When tin niobate in C2/c is calculated with r2SCAN with spin–orbit coupling, the undoped conductivity σ divided by scattering time τ at 900 K is 8.3e-05 ×10¹⁸ per Ω m s.
When AsTeSe3 in P21/m is calculated with HSE06 with spin–orbit coupling, the undoped Seebeck coefficient along the third-best conducting direction at 300 K is 1 uV/K, the undoped Seebeck coefficient along the third-best conducting direction at 600 K is 2 uV/K and the undoped Seebeck coefficient along the third-best conducting direction at 900 K is 6 uV/K.
When Ba3Ir in P63/mcm is calculated with r2SCAN+rVV10, the magnitude of e²qQ/h at the Ir site is 43.1 MHz and the highest nuclear quadrupole resonance frequency of iridium is 21.6 MHz.
We ran r2SCAN+rVV10 with HSE06 band edges on a native Rb interstitial in Tl2Rb3I5 in C2/m (growth conditions giving the lowest defect formation energy) (remark: further charges may be stable) and found that its formation energy with the Fermi level at midgap is 1.17 eV.
We ran HSE06 with spin–orbit coupling on hole carriers in Bi3AsSe3 in P21/m and found that its maximum power factor per unit relaxation time (PF/τ) for Seebeck magnitudes ≥ 100 μV/K at 600 K is 34 ×10¹⁰ W/(m K² s).
We ran r2SCAN+rVV10 shifted to the HSE06 gap on C22H20Br2N4O6S2 in P-1 and found that its ideal solar cell efficiency for a 0.5 μm thick absorber with direct absorption only is 1.1 %.
When C10H9ClO3 in P-1 is calculated with r2SCAN+rVV10 shifted to the HSE06 gap, the ν_d is 8.2.
We ran GW (G0W0 from r2SCAN) on ordered AgInSe1.5S0.5 in C2 and found that its theoretical band gap is 1.4 eV.
We ran r2SCAN+rVV10 with HSE06 band edges on Co replacing Pb in altaite (lead(II) telluride) (remark: further charges may be stable) and found that its E(1-/0) - E_VBM is 0.80 eV and its E_CBM - E(1-/0) is 0.35 eV.
We ran HSE06 on Zn3Cr3O8 in R-3m and found that its theoretical band gap is 0.4 eV.
We ran r²SCAN on AgIrHf4 in P4/mmm and found that its iridium electric field gradient (V_zz) is -11.8 ×10²¹ V/m², its η_Q(Ir) is 0.00, its magnitude of e²qQ/h at the Ir site is 233 MHz and its highest nuclear quadrupole resonance frequency of iridium is 117 MHz.
When Rh2Ni3Cr in C2/m is calculated with r²SCAN, the Cr 3d projected DOS at the Fermi level (states/eV per Cr atom) is 1.13, the Ni 3d projected DOS at the Fermi level (states/eV per Ni atom) is 1.26 and the Rh 4d projected DOS at the Fermi level (states/eV per Rh atom) is 0.96.
When Mo2WTe6 in P3m1 is calculated with r2SCAN with spin–orbit coupling (remark: The undoped crystal's own electrons and holes change the coefficient by 10 μV/K or more up to 10¹⁸ per cm³ at 600 K and up to 10¹⁹ at 900 K, and the second set's often at heavier doping and lower temperature too. Those values hang on the gap, and on giving electrons and holes the same relaxation time. r2SCAN usually makes a gap too narrow. HSE06 gives these bands a gap of 0.87 eV), the σ_aa/τ at zero doping and T = 300 K is 7.9e-06 ×10¹⁸ per Ω m s, the intrinsic c-axis conductivity normalised by the relaxation time τ at 300 K is 1.5e-06 ×10¹⁸ per Ω m s, the intrinsic c-axis conductivity normalised by the relaxation time τ at 600 K is 0.0016 ×10¹⁸ per Ω m s and the intrinsic c-axis conductivity normalised by the relaxation time τ at 900 K is 0.021 ×10¹⁸ per Ω m s.
We ran r²SCAN on Bi2AuPd4 in C2/m and found that its gold electric field gradient (V_zz) is 10.0 ×10²¹ V/m², its η_Q(Au) is 0.92, its magnitude of e²qQ/h at the Au site is 132 MHz and its highest nuclear quadrupole resonance frequency of gold is 74.9 MHz.
We ran r²SCAN on Al5MnY in P4/mmm (remark: With all its spins parallel, the crystal lies 35 meV per spin above this order in r2SCAN, which is far less than in the model. So its spins don't follow the model, and none of these values can be relied on) and found that its Weiss temperature θ_W is -111 K and its fastest spin-wave speed is 48 km/s.
We ran r²SCAN on the 197Au Mössbauer spectrum of Zn2AuNi in P4/mmm and found that its electric quadrupole splitting at the gold nucleus is -0.35 mm/s, its gold electric field gradient (V_zz) is -3.28 ×10²¹ V/m² and its η_Q(Au) is 0.06.
When PtCuO2 in Pmmm is calculated with r²SCAN, the Weiss temperature θ_W is -17 K.
When In4Au5Ni in C2/m is calculated with r²SCAN, the η_Q(Ni) is 0.32.
We ran r2SCAN with spin–orbit coupling on GaRuCoMn in F-43m and found that its Mn orbital magnetic moment (spin quantization axis along [1 −1 1]) is 0.022 μ_B, its Ga orbital magnetic moment (spin quantization axis along [1 −1 1]) is -0.002 μ_B, its Mn orbital magnetic moment (spin quantization axis along [110]) is 0.023 μ_B and its Ga orbital magnetic moment (spin quantization axis along [110]) is -0.001 μ_B.
We ran r²SCAN on Pd5IrTi2 in Pbam and found that its magnitude of e²qQ/h at the Ir site is 225 MHz and its highest nuclear quadrupole resonance frequency of iridium is 114 MHz.
We ran r²SCAN on Cd2CeK3O6 in C2/m and found that its formation energy from the elements is -1.9 eV atom⁻¹.
When interstitial W in zinc-blende GeSi in F-43m is calculated with DD-RSH-CAM, the E_ZPL (electron capture, initial charge +1) is 0.65 eV, the lattice relaxation energy for electron capture by the +1 charge state is 0.09 eV, the mean phonon energy ħω for electron capture at q = +1 is 31 meV, the PL peak position for radiative electron capture by the +1 charge state is 0.56 eV and the PL FWHM (300 K, electron capture, initial charge +1) is 0.17 eV.
When CrFeRuAl in Imm2 is calculated with r2SCAN with spin–orbit coupling, the m_orb(Ru) for M ∥ c is -0.002 μ_B and the m_orb(Al) for M ∥ c is -0.001 μ_B.
We ran r²SCAN on Sr2Rh4IrSn3 in P-4m2 and found that its iridium electric field gradient (V_zz) is 8.85 ×10²¹ V/m² and its η_Q(Ir) is 0.00.
We ran r²SCAN on Mg3PtAl3Ge2 in P-62m and found that its platinum electric field gradient (V_zz) is 10.5 ×10²¹ V/m² and its η_Q(Pt) is 0.00.
We ran G0W0 from r2SCAN on chalcopyrite copper gallium disulfide in I-42d (using the r²SCAN-relaxed structure) and found that its theoretical band gap is 2.2 eV. Experimentally, it has a band gap of 2.46 eV (single crystal, 110 K, direct, A transition, E parallel c, stoichiometric yellow crystal, reflection).
We ran r²SCAN on Sn4IrRh3Ca2 in P-4m2 and found that its iridium electric field gradient (V_zz) is 8.78 ×10²¹ V/m² and its η_Q(Ir) is 0.00.
When ordered GaSe0.75S0.25 in P63mc is calculated with r2SCAN with spin–orbit coupling, the undoped conductivity σ divided by scattering time τ at 900 K is 0.00066 ×10¹⁸ per Ω m s.
When O replacing N in pyrite-type SiN2 (atomic chemical potentials pinned by the products of host decomposition) is calculated with r2SCAN with HSE06 band edges, the defect formation energy at the valence band maximum (q = +1) is 0.61 eV.
When CaAuAl in P4/nmm is calculated with r²SCAN, the magnitude of e²qQ/h at the Au site is 43.2 MHz and the highest nuclear quadrupole resonance frequency of gold is 21.6 MHz.
We ran r2SCAN with HSE06 band edges on interstitial Bi in BaBi2O6 in P-31m (in equilibrium with the phases into which the crystal would decompose) and found that its defect formation energy at the valence band maximum (q = +1) is 0.16 eV.
When Na on Hf's site in monoclinic HfO2 in P21/c (in the growth that favours it most) is calculated with r2SCAN with HSE06 band edges, the defect formation energy at the valence band maximum (q = -1) is 6.08 eV, the defect formation energy at the valence band maximum (q = -2) is 7.37 eV and the defect formation energy at the valence band maximum (q = -3) is 8.99 eV.